Within DFT-r2SCAN, Cs3Re2SF10 (I4/mmm) is found to have a G-modulus of 6.0 GPa, a Young modulus of 16.3 GPa, a Poisson's ratio (μ) of 0.35, a D_calc of 4.78 g cm⁻³, a bulk modulus of 16.1 GPa and an elastic anisotropy index Aᵁ of 1.2.
Within DFT-r2SCAN, Y2Ga2Al3 (C2/m) is found to have a G-modulus of 55.5 GPa, a Young modulus of 136 GPa, a Poisson's ratio (μ) of 0.22, a D_calc of 4.73 g cm⁻³, a bulk modulus of 82.1 GPa and an elastic anisotropy index Aᵁ of 0.34.
Within r²SCAN+U, La2CuFeO6 (P21/c) is found to have a G-modulus of 79.0 GPa, a Young modulus of 204 GPa, a Poisson's ratio (μ) of 0.29, a D_calc of 6.92 g cm⁻³, a bulk modulus of 164 GPa and an elastic anisotropy index Aᵁ of 0.08.
BaYAgTe2Se (C2/m) was studied in r²SCAN+rVV10, where its G-modulus equals 23.6 GPa, its Young modulus equals 59.6 GPa, its Poisson's ratio (μ) equals 0.26, its D_calc equals 6.06 g cm⁻³, its bulk modulus equals 41.4 GPa and its elastic anisotropy index Aᵁ equals 0.43.
Within r²SCAN+rVV10, C2H5N4O3PZn (P21/c) is found to have a G-modulus of 10.6 GPa, a Young modulus of 27.3 GPa, a Poisson's ratio (μ) of 0.29, a D_calc of 2.21 g cm⁻³, a bulk modulus of 19.7 GPa and an elastic anisotropy index Aᵁ of 2.0.
the Ti-Au-Al compound Ti2AuAl2 (P4/mbm) was studied in DFT-r2SCAN, where its G-modulus equals 85.2 GPa, its Young modulus equals 209 GPa, its Poisson's ratio (μ) equals 0.22, its D_calc equals 6.93 g cm⁻³, its bulk modulus equals 124 GPa and its elastic anisotropy index Aᵁ equals 0.29.
RbSb(SO4)F2 (Pna2_1) was studied in DFT-r2SCAN, where its G-modulus equals 10.3 GPa, its Young modulus equals 27.4 GPa, its Poisson's ratio (μ) equals 0.34, its D_calc equals 3.90 g cm⁻³, its bulk modulus equals 23.7 GPa and its elastic anisotropy index Aᵁ equals 1.5.
Within DFT-r2SCAN, the Ti-Mn-Fe compound Ti5Mn4Fe (P4/mmm) is found to have a G-modulus of 62.7 GPa, a Young modulus of 144 GPa, a Poisson's ratio (μ) of 0.15, a D_calc of 6.24 g cm⁻³, a bulk modulus of 67.2 GPa and an elastic anisotropy index Aᵁ of 0.08.